Calculated properties

PBE+D3 run on Mg3CdTe4 (P-43m) finished: hole mass (harmonic mean over directions) = 0.357 m_e
DFT (LDA) run on rock-salt CaO (Fm-3m, no. 225), -1.6% uniaxial strain along [111] finished: hole mass (harmonic mean over directions) = 0.822 m_e
PBE+U run on Cu₂SiO₃ (Cmc2₁, no. 36) (remark: doubtful) finished: hole mass (harmonic mean over directions) = 2.056 m_e
non-SCC DFTB (tight binding) run on c-BN, -0.5% biaxial strain in the (111) plane finished: hole mass (harmonic mean over directions) = 0.634 m_e, energy relative to the unstrained cell = 0.735 meV/atom, mean in-plane stress, positive in tension = -3.770 GPa
SCAN run on CdZnS2 (P-4m2) finished: hole mass (harmonic mean over directions) = 0.365 m_e
DFT-PBE run on TiSiC₂ (P-4m2, no. 115), +2% biaxial strain in the (110) plane (remark: doubtful: the gap is so narrow that the bands may be inverted) finished: hole mass (harmonic mean over directions) = 1.087 m_e
DFT-PBEsol run on ordered Sc₀.₅In₀.₅N (R-3m, no. 166), +1.8% shear strain between [0001] and [1-100] finished: hole mass (harmonic mean over directions) = 0.400 m_e, shear modulus (Hill average) = 110.0 GPa, Young's modulus (Hill average) = 278.1 GPa, energy relative to the unstrained cell = 1.013 meV/atom, shear stress = 1.524 GPa
DFT-PBE run on rhombohedral KNbO3 (R3m) (remark: doubtful) finished: hole mass (harmonic mean over directions) = 1.624 m_e
rSCAN run on cubic ZnS, at 10 GPa finished: hole mass (harmonic mean over directions) = 0.397 m_e [measured: ZnS (zincblende, F-43m) at ambient pressure: hole mass 0.59 m_e (300 K)]
DFT (LDA) run on hexagonal ZnTe (P6₃mc, no. 186), at 1.5 GPa finished: hole mass (harmonic mean over directions) = 0.218 m_e [measured: ZnTe (phase not stated) at ambient pressure: hole mass 0.6 m_e (weighted average)]
DFT-PBEsol run on ordered Sc₀.₅Ga₀.₅N (R-3m, no. 166), on the lattice of ScInN2 finished: hole mass (harmonic mean over directions) = 0.589 m_e
DFT (LDA) run on zinc-blende AlAs, -0.5% uniaxial strain along [001] finished: hole mass (harmonic mean over directions) = 0.224 m_e
DFT-PBEsol run on InAl2AsSb2 (I-4m2) finished: hole mass (harmonic mean over directions) = 0.092 m_e, shear modulus (Hill average) = 27.43 GPa, Young's modulus (Hill average) = 70.49 GPa, elastic constant C11 = 98.08 GPa, elastic constant C12 = 25.52 GPa
DFT-PBEsol run on InGa₂AlAs₄ (P-4m2, no. 115) finished: hole mass (harmonic mean over directions) = 0.074 m_e, shear modulus (Hill average) = 36.93 GPa, Young's modulus (Hill average) = 93.45 GPa, elastic constant C11 = 122.8 GPa, elastic constant C12 = 26.36 GPa
DFT (LDA) run on SrMg₂Sb₂ (P-3m1, no. 164), on the lattice of CaMg2Sb2 finished: hole mass (harmonic mean over directions) = 0.212 m_e
PBE+D3(BJ) run on MgZn₂O₃ (I-4m2, no. 119), +3% uniaxial strain along [001] finished: hole mass (harmonic mean over directions) = 0.710 m_e
PBE+D3 run on hexagonal Li3P (P63/mmc) finished: hole mass (harmonic mean over directions) = 0.675 m_e
DFT-r2SCAN run on rock-salt NaBr (Fm-3m, no. 225) finished: hole mass (harmonic mean over directions) = 1.041 m_e
DFT-PBEsol run on antifluorite Li₂Te, +1.2% uniaxial strain along [111] finished: hole mass (harmonic mean over directions) = 0.452 m_e, energy relative to the unstrained cell = 0.512 meV/atom, uniaxial stress, positive in tension = 0.611 GPa
DFT-r2SCAN run on perovskite KZnF3 (Pm-3m) (remark: doubtful) finished: hole mass (harmonic mean over directions) = 1.173 m_e
DFT-PBEsol run on MgCdBeS3 (P3m1) finished: hole mass (harmonic mean over directions) = 0.519 m_e, shear modulus (Hill average) = 19.57 GPa, Young's modulus (Hill average) = 53.41 GPa, elastic constant C11 = 89.46 GPa, elastic constant C12 = 45.79 GPa
PBE+D3 run on rock-salt LiF (remark: doubtful) finished: hole mass (harmonic mean over directions) = 2.349 m_e
WC run on fluorite CdF₂, at 12 GPa finished: hole mass (harmonic mean over directions) = 2.852 m_e
DFT (LDA) run on ordered Ga₀.₅Al₀.₅P (R3m, no. 160), on the lattice of InAlP2 finished: hole mass (harmonic mean over directions) = 0.214 m_e
GLLB-SC run on Al₂GaN₃ (I4/mmm, no. 139) finished: hole mass (harmonic mean over directions) = 0.833 m_e
DFT-PBEsol run on c-BP, +1.2% biaxial strain in the (001) plane finished: hole mass (harmonic mean over directions) = 0.269 m_e, energy relative to the unstrained cell = 3.610 meV/atom, mean in-plane stress, positive in tension = 4.488 GPa
DFT-PBEsol run on fluorite-type BaF₂, at 2.5 GPa (remark: doubtful) finished: hole mass (harmonic mean over directions) = 3.393 m_e
GLLB-SC run on cubic InP (F-43m, no. 216), -1.5% uniaxial strain along [001] finished: hole mass (harmonic mean over directions) = 0.178 m_e [measured: unstrained InP (F-43m): hole mass 0.4 m_e (averaged)]
DFT-PBEsol run on Na₂LiSb (P6₃mc, no. 186) finished: hole mass (harmonic mean over directions) = 0.254 m_e, shear modulus (Hill average) = 7.47 GPa, Young's modulus (Hill average) = 19.97 GPa, highest zone-centre vibration of the computed cell = 327.9 cm⁻¹, energy of mixing from Na3Sb and Li3Sb in the P63/mmc structure = 54.62 meV/atom, Poisson's ratio (Hill average) = 0.338
DFT-PBEsol run on rock-salt SrS (Fm-3m), +3.6% biaxial strain in the (001) plane, other dimensions held finished: hole mass (harmonic mean over directions) = 0.525 m_e, energy relative to the unstrained cell = 26.23 meV/atom, mean in-plane stress, positive in tension = 3.997 GPa
DFT-PBEsol run on AlIn₂P₂As (I-4m2, no. 119) finished: hole mass (harmonic mean over directions) = 0.158 m_e, shear modulus (Hill average) = 33.46 GPa, Young's modulus (Hill average) = 86.41 GPa, elastic constant C11 = 122.5 GPa, elastic constant C12 = 32.38 GPa
mBJ run on Sc2GaN3 (I4/mmm) finished: hole mass (harmonic mean over directions) = 0.418 m_e